First-principles data

At the r2SCAN+rVV10 on rev-vdW-DF2 geometries level, an ordered monolayer of the phosphonic acid C8H19O3P (R-PO(OH)2 → RPO3H* + ½ H2, R = octyl) on bare Pd(111) (3.81 molecules per nm², 1 per cell) (remark: this kind of calculation missed its lab check; r2SCAN+rVV10's magnetism here may be an artefact; such changes were mostly too negative; without spin, though the layer may be magnetic) shows a Φ_coated − Φ_uncoated of -1.09 eV.
At the r2SCAN-D4//ωB97X-D3(BJ) level, the gas-phase dissociative electron attachment e⁻ + Nb(SiMe3)Cl4 → Nb(SiMe3)Cl3⁻ + Cl (remark: not checked against measurements) shows a thermodynamic threshold (T = 0 K) of 1.28 eV.
According to one-shot HSE06 on r2SCAN+rVV10 orbitals and geometries, an isolated slab with 6 metal-atom layers built from bulk ferroelectric Pca21 Hf0.5Zr0.5O2 in the (010) orientation (polar axis c, Hf and Zr in alternate planes, 2×1 cell, bare, doped with 2 Y for Hf and 1 O vacancy per 53 Å² cell, dopants in the outermost cation layer) (remark: not checked against measurements; the k-mesh can miss a band edge) has a dopant-side surface ionization potential of 7.18 eV, an ionization energy at the surface far from the dopants of 8.84 eV, an E_EA at the dopant-side face of 2.29 eV, an E_EA at the face opposite the dopant side of 3.96 eV and a calculated E_gap (counting any surface states) of 4.9 eV.
According to rev-vdW-DF2, the reaction Al(N(CH3)2)* → Al* + N(CH3)2* on Al/Rh-terminated RhAl(110) precovered with 5.9 P per nm² (surface cell area 1.01 nm²) (remark: this method puts whole depositions too far uphill; the surface itself rearranges) has a reaction energy E_rxn, non-interacting separate adsorbates of 0.97 eV.
At the PBEsol on HSE06 geometries level, a pair made of La at the Al position and a missing O atom in α-Al2O3 (charge +1, spin 1/2, about C1 symmetry, nucleus: Al with 5 O at 1.78 to 2.00 Å, 2.94 Å from the atom with the most spin) (remark: the sign means little, as η is near 1) shows a ²⁷Al C_Q of 3.87 MHz.
According to r2SCAN+rVV10, perovskite-structured GdScO3 ((110) thin film at a biaxial misfit strain of +2%, Pnma symmetry, a ≤ b in pseudocubic notation) (remark: this method missed its lab check; r2SCAN+rVV10 missed a lab check of how strain shifts anatase's soft mode) has an ω_soft (E ∥ a) of 173 cm-1, a b-axis soft-mode frequency of 173 cm-1, a soft-mode wavenumber along c of 132 cm-1, a soft-mode dielectric strength normalised to the sum over all polar phonons (E ∥ a) of 0.27, a fraction of the b-axis ionic permittivity due to the soft mode of 0.27 and a soft-mode share of the c-axis lattice permittivity of 0.58.
At the DFT (PBEsol) level, the band of the bend of OH bonded to Si (mixed with the Si-O stretch of OH bonded to Si; motion of the slab's own bonds; one mode per cell) at the reacting site before the step O-H* + Si(nPr)Cl3 → O-Si(nPr)Cl2* + HCl on α-cristobalite SiO2(101) surface with 4.9 single silanol groups per nm² (cell area 1.6 nm²) (remark: not checked against measurements; rough, from few k-points) shows an in-plane IR intensity per cell (x + y) of 110 km/mol.
At the LAK on r2SCAN geometries level, a Zn atom (bonded to 5 O; 3.04 Å from the defect) at an O vacancy holding two H (charge +2; as one H on metal and a hydroxyl; the missing O was bonded to 1 In and 3 Zn; nearest metals In at 1.9 Å, Zn at 2.2 Å, Zn at 2.2 Å, Zn at 2.3 Å and In at 3.3 Å) in amorphous indium-zinc oxide (1:3 In:Zn) (remark: such values missed their lab check; a learned potential made the glass) shows a zinc-67 quadrupolar coupling C_Q of -15.3 MHz.
At the DD-PBE0 on HSE06 geometries level, Co on Si's site in Si2N2O (Cmc21) (charge 0, spin 5/2, about C1 symmetry, nucleus: O with 1 Si at 1.60 Å and 1 Co at 1.78 Å, 1.78 Å from the atom with the most spin) shows a ¹⁷O isotropic hyperfine coupling constant of -20.7 MHz, an anisotropic ¹⁷O hyperfine coupling constant b (A∥ = a + 2b) of -2.58 MHz, a ¹⁷O quadrupolar coupling constant C_Q of -3.65 MHz and a net unpaired spin inside the atomic Voronoi polyhedron of 0.258 electrons.
According to r2SCAN meta-GGA, a Ga atom (bonded to 5 O at 1.87 to 2.11 Å) in a-InGaZnO (In:Ga:Zn = 2:3:1) (sample 6, generated by quenching, no defect introduced) (remark: such values missed their lab check; a learned potential made the glass) has a ⁷¹Ga QCC (C_Q) of -13.8 MHz and an EFG asymmetry parameter η of 0.69.
At the r2SCAN meta-GGA level, an O atom (bonded to 1 Ga and 3 Zn at 1.88 to 2.11 Å) in a-InGaZnO (In:Ga:Zn = 1:2:1) (sample 6, generated by quenching, no defect introduced) (remark: such values missed their lab check; a learned potential made the glass) shows a ¹⁷O NMR quadrupolar coupling parameter C_Q of 4.91 MHz and an EFG asymmetry parameter η of 0.66.
At the CCSD(T)//ωB97X-D3(BJ) level, the gas-phase dissociative ionization e⁻ + Mg(NH2)(OtBu) → Mg(OtBu)⁺ (rearranged) + NH2 + 2 e⁻ (remark: not checked against measurements) shows a thermodynamic threshold (T = 0 K) of 10.66 eV.